Calculated properties

Calculations on a (100)-oriented surface of lead tin sulfide PbSn4S5 in I4, tetragonal (18.3 Å thick film) with MS1 (remark: doubtful: it includes the strain energy of another functional's geometry) yield a surface energy of 0.0 J/m².
Calculations on the strontium nickel copper antimonide Sr2NiCuSb2 in P-6m2, hexagonal with r²SCAN yield a lattice constant a of 4.406 Å and a lattice constant c of 9.191 Å.
Calculations on neutral V_Ge (next to 1 C) in C1 Ge7 in P-43m, cubic (C-rich limit, 32-atom supercell) with rSCAN (remark: doubtful: it includes the strain energy of another functional's geometry) yield a formation energy of 2.2 eV.
Calculations on neutral V_Co (next to 3 Al and 9 Co) in Co5Al intermetallic in P-62m, hexagonal (Al-rich limit, 36-atom supercell) with PET-OMat-S (machine-learned potential) yield a formation energy of 1.3 eV.
With LDA, we obtain for a (111)-oriented surface of tricopper silicide (Cu3Si) in Pm-3m, cubic (10.4 Å thick film) a density of states within about 0.2 eV of the Fermi level of 0.371 states/eV per atom.
Calculations on Cd4 Ge1 O16 Sn5 in P-1, triclinic with RS-DDH yield a calculated widest gap near the Fermi level of 3.379 eV and a calculated gap between filled and empty levels of 3.379 eV.
With mBEEF, we obtain for a (11-20)-oriented surface of lithium gold hydride LiAuH2 in R-3m, rhombohedral (11.0 Å thick film) (remark: doubtful: it includes the strain energy of another functional's geometry) a surface energy of 0.3 J/m².
With HSE, we obtain for a (110)-oriented surface of LaCuIn2 intermetallic in Cmcm, orthorhombic (8.3 Å thick film) a work function of 4.0 eV.
With mBEEF, we obtain for Sb_Hg (site 2 of 4) in cadmium mercury telluride Cd3Hg4Te7 in Cm, monoclinic (1/8 substitution) (remark: doubtful: it includes the strain energy of another functional's geometry) a substitution energy of 1.7 eV.
Calculations on Ge4 Se3 Te1 Zn4 in P3m1, trigonal with GGA-PBEsol (remark: doubtful: the cell and its end members may not have kept one structure) yield an energy of mixing from ZnGeTe and ZnGeSe in the P3m1 structure of 9.011 meV/atom.
Calculations on the (001) surface of SrGeSe3 in C2/m (9.4 Å film) with r²SCAN yield a calculated band gap of 2.0 eV.
With vdW-DF-C09, we obtain for a (001)-oriented surface of Y6Rh5Ga intermetallic in Immm, orthorhombic (14.5 Å thick film) (remark: doubtful) a density of states within about 0.2 eV of the Fermi level of 0.691 states/eV per atom.
With r²SCAN+D4, we obtain for CsK2Br3 in Immm a hole mass (harmonic mean over directions) of 1.516 m_e.
With r²SCAN, we obtain for a (010) film of YPt2In intermetallic (~9 Å thick, indexed on the ordered crystal's axes) a density of states within about 0.2 eV of the Fermi level of 0.431 states/eV per atom.
Calculations on S_N in filled β-Mn-type Mo3Pd2N (1/4 substitution) with GGA-PBEsol yield a substitution energy of 1.1 eV.
Calculations on Ge1 O4 Sn3 in P1, triclinic with rev-vdW-DF2 yield an energy of mixing from GeO and SnO in the Pca21 structure of -6.119 meV/atom.
Calculations on a (110) film of CaSc4Pd5 intermetallic (approximately 9 Å thick, indexed in the ordered unit cell, with Sr on the outermost Ca sites) with GGA-PBEsol yield a mean distance to the nearest neighbour of 2.714 Å, a height between the outermost atoms of 8.146 Å and a distance from a replaced site to the nearest atom of the rest of the film of 3.249 Å.
Calculations on neutral O_i in zirconium lead oxide Zr6Pb2O in P4/mnc, tetragonal (36-atom supercell, elemental reference states) with HSE (remark: doubtful: it includes the strain energy of another functional's geometry) yield a formation energy of -2.8 eV.
With r²SCAN, we obtain for Be2SnSiSb3As in P1 a formation energy of 0.0 eV per atom.
With PET-OMat-S (machine-learned potential), we obtain for Cd_Mg in MgYZn intermetallic in P31m, trigonal (1/9 substitution) a substitution energy of -0.3 eV.
With GGA-PBEsol, we obtain for the barium strontium calcium oxide Ba3SrCa2O6 in P-62m, hexagonal a volume of 17 Å³ per atom.
With r²SCAN, we obtain for Ag7Cu2 intermetallic in P-1, triclinic a formation energy of 0.1 eV per atom.
Calculations on the (10-10) surface of Pd2InGa in P63/mmc (10.8 Å film) with HSE (remark: doubtful: it includes the strain energy of another functional's geometry) yield a surface energy of 1.5 J/m².
Calculations on TiW3 intermetallic in Fm-3m, cubic with PBEsol+DMFT yield a largest lasting moment of a d shell in the paramagnet of 0.099 μB, a largest instantaneous moment of a d shell of 1.587 μB and a mass enhancement of the quasiparticles of 1.046.
With r²SCAN, we obtain for neutral Ga_Sc (8-fold site) in Sc4PdCu2Ga intermetallic in R-3m, rhombohedral (32-atom simulation cell) a density of states within about 0.4 eV of the Fermi level of 0.635 states/eV per atom.
With r²SCAN, we obtain for the (11-20) surface of SrMgZn2Si2 in P-3m1 (6.3 Å film) a surface energy of 0.9 J/m².
Calculations on SnGeSe2 in P21/c with HSE yield a calculated widest gap near the Fermi level of 1.263 eV and a calculated gap between filled and empty levels of 1.263 eV.
With r²SCAN, we obtain for Sb_Ti in 211 MAX phase Ti2AlC (1/16 substitution) a lattice constant a of 3.065 Å, a lattice constant c of 13.77 Å, a mean distance from the doped site to its 3 nearest neighbours of 2.361 Å and a change in volume per atom of 0.863 %.
With GGA-PBEsol, we obtain for Cu substituting for Ag in Pt3Ag in P-6m2 (1 in 9) a density of states within about 0.4 eV of the Fermi level of 1.126 states/eV per atom.
With HSE, we obtain for Cd_Zn in LN-type zinc metatitanate (1/8 substitution) a calculated widest gap near the Fermi level of 4.532 eV and a calculated gap between filled and empty levels of 4.532 eV. When undoped ZnTiO3 (R-3) is measured, the band gap is 3.1 eV.
Calculations on a sheet of Hf2 S4 Se2 Ti1 in C2/m, monoclinic (2-layer stack) with r²SCAN+D3(BJ) yield a calculated band gap of 0.6 eV.
Calculations on a (11-20)-oriented surface of indium telluride In3Te2 in R-3m, rhombohedral (8.6 Å thick film) with r²SCAN yield a work function of 4.3 eV.